{"formula": "W2MoCo2Si4", "sg": "P3m1", "xc": "optB86b-vdW", "density of electronic states g(E) within roughly 0.2 eV on either side of the Fermi level [states/eV per atom]": 0.318}
{"formula": "EuRhGe3", "sg": "I4mm", "xc": "rSCAN", "net magnetic moment μ [μB/atom]": 1.36}
{"formula": "Cs2KRuC6N6", "sg": "Fm-3m", "xc": "SevenNet-0 (machine-learned potential)", "V/N [Å³/atom]": 26.1}
{"formula": "Sr2CoVO6", "sg": "Fm-3m", "xc": "LDA", "lowest zone-center optical phonon frequency (negative if imaginary) [cm⁻¹]": 98.27}
{"formula": "La2Co2NiPt", "sg": "Pmma", "case": "Pmma-ordered, unlike-pair fraction 100%", "xc": "PBEsol+DMFT", "theoretical band gap Eg [eV]": 0.00}
{"formula": "BaRuGeO6", "sg": "P312", "xc": "r²SCAN", "lattice constant a [Å]": 5.109, "lattice constant c [Å]": 5.744, "crystal density [g/cc]": 5.206, "average nearest-neighbor distance ⟨dNN⟩ [Å]": 1.988}
{"formula": "FeAg3F7", "sg": "Cmmm", "case": "shear strain of +1.8% between the [100] and [001] directions", "xc": "LAK", "density of electronic states g(E) within roughly 0.4 eV on either side of the Fermi level [states/eV per atom]": 0.340, "degree of spin polarisation around EF [%]": 61.66, "maximum site-projected spin moment [μB]": 4.285}
{"formula": "Ge6Se5Te", "sg": "C2/m", "case": "4 GPa", "xc": "BLYP", "V/N [Å³/atom]": 24.5}